Task: estimate the r2SCAN + SOC result for Cd2BeO3 (space group Cmc21) (remark: The undoped crystal's own electrons and holes change the coefficient by 10 μV/K or more up to 10¹⁸ per cm³ at 900 K, and the second set's often at heavier doping and lower temperature too. Those values hang on the gap, and on giving electrons and holes the same relaxation time. r2SCAN usually makes a gap too narrow. HSE06 gives these bands a gap of 2.15 eV).
Answer: undoped Seebeck coefficient (900 K) -460 μV/K

Q: What does DFT-r2SCAN give for Lu4PdGa12 (space group Im-3m)?
A: The resistivity rise at 300 K is 0.35 % per K, the resistivity at 77 K is 4.6 μΩ cm, the resistivity of 8nm wire along best of three axes at 300 K is 58 μΩ cm, the current weighted mean free path at 300 K is 12 nm, the Drude lifetime at 300 K is 15 fs and the electronic thermal conductivity by Wiedemann Franz at 300 K is 29 W/(m K).

Q: What does HSE06 + SOC give for positive charge carriers (holes) in orthorhombic distrontium germanide (space group Pnma)?
A: The Seebeck coefficient at 600 K (doping 1e+18 per cm³) is 613 μV/K, the Seebeck coefficient at 600 K (doping 1e+19 per cm³) is 416 μV/K, the Seebeck coefficient at 600 K (doping 1e+20 per cm³) is 228 μV/K and the Seebeck coefficient at 600 K (doping 1e+21 per cm³) is 87 μV/K.

Task: estimate the r2SCAN+rVV10 result for KMgSb (space group P4/nmm).
Answer: rms displacement at 298 K (K, c) 0.143 Å, rms displacement at 298 K (K, perpendicular to c) 0.146 Å, rms displacement at 298 K (Mg, c) 0.124 Å, rms displacement at 298 K (Mg, perpendicular to c) 0.111 Å, rms displacement at 298 K (Sb, c) 0.113 Å and rms displacement at 298 K (Sb, perpendicular to c) 0.104 Å

Task: estimate the HSE06 + SOC result for delafossite CuTaN2 (space group R-3m).
Answer: undoped Seebeck coefficient (900 K) -120 μV/K

Q: What does DFT-r2SCAN give for BaAu2(SO4)4 (space group C2/m)?
A: The strongest Raman line is 1205 cm-1, the strongest Raman line percent of area is 22, the strongest Raman line efficiency is 680 ×10⁻⁹ per cm per sr, the total Raman efficiency is 3100 ×10⁻⁹ per cm per sr and the mean electronic permittivity is 2.93.

Q: What does DFT-r2SCAN give for ScNi4Cd (space group F-43m)?
A: The plasma energy is 3.8 eV, the root mean square Fermi speed is 0.35 ×10⁶ m/s, the coupling weighted logarithmic mean phonon energy is 19 meV, the coupling weighted root mean square phonon energy is 21 meV, the lambda times mean square phonon energy is 65 meV² and the phonon energy below which half of lambda lies is 18 meV.

Q: What does r2SCAN+rVV10 give for Ca3Se2S (space group P-3m1)?
A: The mean on site force constant (Ca) is 85 N/m, the mean on site force constant (Se) is 92 N/m and the mean on site force constant (S) is 86 N/m.

Q: What does DFT-r2SCAN give for melilite-type Ca2ZnGe2O7 (remark: has imaginary modes)?
A: The electronic permittivity is 3.13, the refractive index is 1.77, the birefringence is 0.007, the reflectance below the gap is 0.077, the electronic polarisability is 16.2 Å³ per formula unit and the highest polar longitudinal frequency is 868 cm-1.

Q: What does HSE06 + SOC give for positive charge carriers (holes) in SrHf(AsO4)2 (space group C2/m)?
A: The Seebeck coefficient at 900 K (doping 1e+18 per cm³) is 825 μV/K, the Seebeck coefficient at 900 K (doping 1e+19 per cm³) is 627 μV/K, the Seebeck coefficient at 900 K (doping 1e+20 per cm³) is 428 μV/K and the Seebeck coefficient at 900 K (doping 1e+21 per cm³) is 228 μV/K.

Q: What does r2SCAN + SOC give for positive charge carriers (holes) in BaSc2Si3O10 (space group P21/m) (remark: The holes are so heavy that they may hop rather than move in bands, which the calculation assumes)?
A: The Seebeck coefficient at 600 K (doping 1e+18 per cm³) is 779 μV/K, the Seebeck coefficient at 600 K (doping 1e+19 per cm³) is 580 μV/K, the Seebeck coefficient at 600 K (doping 1e+20 per cm³) is 382 μV/K and the Seebeck coefficient at 600 K (doping 1e+21 per cm³) is 187 μV/K.

Q: What does DFT-r2SCAN give for La5O2NS4 (space group C2/m)?
A: The rms displacement at 298 K (La, a) is 0.077 Å, the rms displacement at 298 K (La, b) is 0.074 Å, the rms displacement at 298 K (La, c) is 0.082 Å, the rms displacement at 298 K (O, a) is 0.091 Å, the rms displacement at 298 K (O, b) is 0.087 Å and the rms displacement at 298 K (O, c) is 0.088 Å.

Task: estimate the r2SCAN+rVV10 result for NaHoSe2 (space group R-3m) (at 300 K).
Answer: cubic forces at classical thermal displacements percent of harmonic 21, four phonon percent of heat carrying phonons scattering 12 and tunnelling percent of conductivity 3

Q: What does DFT-r2SCAN give for alpha-beryllium bromide?
A: The band edge's slope at 300 K (valence edge at a fixed lattice) is 0.38 meV/K, the band edge's zero point shift (valence edge at a fixed lattice) is 156 meV and the band edge's shift at 300 K (valence edge at a fixed lattice) is 231 meV.

Q: What does DFT-HSE06 give for CsSn2(AsO4)3 (space group R-3c)?
A: The electronic permittivity is 2.94, the refractive index is 1.71, the birefringence is 0.038, the reflectance below the gap is 0.069 and the electronic polarisability is 26.1 Å³ per formula unit.

Q: What does HSE06 + SOC give for Hg4Te3Se (space group Pmn21)?
A: The undoped Seebeck coefficient (300 K) is -70 μV/K, the undoped Seebeck coefficient (600 K) is -75 μV/K and the undoped Seebeck coefficient (900 K) is -71 μV/K.